| compound | symmetry | system | method | remark | result |
|---|---|---|---|---|---|
| boron nitride | #42 | free-standing 2D crystal, 3 layers thick | non-SCC DFTB+LJ (tight binding) | doubtful: it includes the strain energy of another functional's geometry | cleavage energy E_cl 0.63 J/m2 |
| Pd₂GeSi | #11 | (001)-oriented surface, film thickness 18.9 Å | GGA-PBE | - | γ_surf 1.10 J/m2 |
| Al2Cu | C2/m | (001) surface, 4.5 Å film | GGA-PBE | - | D(E) averaged from about 0.2 eV below to about 0.2 eV above E_F 0.441 states/eV per atom |
| HfZrCSi | #26 | - | MACE-MPA-0 (machine-learned potential) | - | bulk elastic modulus 156 GPa |
| HfZrN₂ | #187 | neutral N-site vacancy (V(N)), 36-atom cell, chemical potentials of the pure elements | LDA | doubtful: it includes the strain energy of another functional's geometry | ΔE_f 4.69 eV |
| CdZn₄S₅ | #160 | (11-20)-oriented surface, film thickness 5.8 Å | PET-OMAD-S+D3(BJ) (machine-learned potential) | - | γ_surf 0.73 J/m2 |
| Hf₂S₂TeSe | - | free-standing 2D crystal | r²SCAN | - | alloy formation energy referenced to the corresponding HfSSe and HfSTe sheets 2.113 meV per atom |
| NbC | - | (110) film, about 13 Å thick | GGA-PBE | - | E_vac − E_F 3.89 eV |
| PtSTe | P3m1 | (11-20) surface, 7.7 Å film | LDA | - | D(E) averaged from about 0.2 eV below to about 0.2 eV above E_F 0.712 states/eV per atom |
| Pb₃C₂Ge | #156 | (11-20)-oriented surface, film thickness 7.8 Å | WC | doubtful: it includes the strain energy of another functional's geometry | γ_surf 0.65 J/m2 |
| Na2PtC2 | P-3m1 | (11-20) surface, 6.8 Å film | GGA-PBE | - | VBM depth below vacuum 3.66 eV |
| Hg₃S₂Se | #8 | (010)-oriented surface, film thickness 6.3 Å | GGA-PBEsol | - | electron affinity χ 4.63 eV |
| Sc3AlN4 | I4/mmm | neutral N vacancy (next to 1 Al and 5 Sc), 32-atom cell | r²SCAN | doubtful | M_tot per cell 0.172 μB; maximum spin magnetic moment on a single atom 0.012 μB |
| silicon | - | (111)-oriented surface, 12.6 Å layer with hydrogen surface passivation | LDA | - | electron affinity χ 4.00 eV |
| B₃As₂Sb | #44 | Te-on-As substitution (Te(As)), substituted fraction x = 1/10 | MACE-MPA-0 (machine-learned potential) | - | substitution energy E_sub 1.62 eV |
| ilmenite-type zinc metastannate | #148 | - | GGA-PBEsol | - | E_f -1.60 eV/atom |
| CrFeB₄ | #187 | Ni-on-Fe substitution (Ni(Fe)), substituted fraction x = 1/4 | WC | - | D(E) averaged from about 0.4 eV below to about 0.4 eV above E_F 0.456 states/eV per atom |
| SbGaSe2Te | Cm | sheet, 2 layers | r2SCAN+D3(BJ) | - | cleavage energy E_cl 0.33 J/m2 |
| Ge₂TeSe | - | free-standing 2D crystal | GGA-PBE | - | mean NN distance 2.621 Å; distance between the outermost atomic planes 3.153 Å; lattice parameter a 8.675 Å; b-axis length 9.291 Å; average bond length from Te to its 3 closest atoms 2.827 Å; average bond length from Se to its 3 closest atoms 2.622 Å |
| SnGeHf₂O₈ | #35 | neutral O-site vacancy (V(O)) (site 3 of 4), simulation box of 24 atoms | GGA-PBE | - | average displacement of first-nearest-neighbor atoms away from the defect site -0.056 Å; maximum atomic displacement in the host lattice 0.401 Å |
| In₂GaSe₃ | - | free-standing 2D crystal | PET-MAD-S 1.6 (machine-learned potential) | - | E_f -0.65 eV/atom |
| Al₂CS | #160 | (11-20)-oriented surface, film thickness 6.9 Å | GGA-PBEsol | - | electron affinity χ 3.82 eV |
| HInO2 | Pmn21 | (100) surface, 6.7 Å film | r2SCAN+rVV10 | - | VBM depth below vacuum 6.94 eV |
| BaSr₃S₄ | #221 | - | PBE+D3 | doubtful | bulk elastic modulus 51 GPa |
| Ta6InSn | Pm-3 | neutral In vacancy, 32-atom cell | GGA-PBE | - | average displacement of first-nearest-neighbor atoms away from the defect site -0.112 Å; maximum atomic displacement in the host lattice 0.128 Å |
| In2Al3P4As | R3m | (11-20) surface, 8.0 Å film | LDA | - | calculated E_g (direct) 1.531 eV |
| Na₅MgAg₂O₄ | #1 | middle pair | GGA-PBE | doubtful: it includes the strain energy of another functional's geometry | E_int of the pair (< 0 for attraction) -0.263 eV |
| Co₂NiSi₆ | #139 | neutral Si interstitial (Siᵢ), simulation box of 45 atoms | LDA | - | D(E) averaged from about 0.4 eV below to about 0.4 eV above E_F 0.223 states/eV per atom |
| Zn₅SeTe₄ | #82 | (100)-oriented surface, film thickness 4.7 Å | GGA-PBEsol | - | γ_surf 0.50 J/m2 |
| Cu3NiZn4 | I4/mmm | - | PET-OMat-S (machine-learned potential) | - | average volume per atom 12.7 Å³ per atom |
| AuTl₂ | #140 | - | PBE+D3(BJ) | doubtful: it includes the strain energy of another functional's geometry | E_f 0.03 eV/atom |
| HfZrS4 | C2/m | sheet, 2 layers | GGA-PBEsol | - | calculated E_g (direct) 0.980 eV |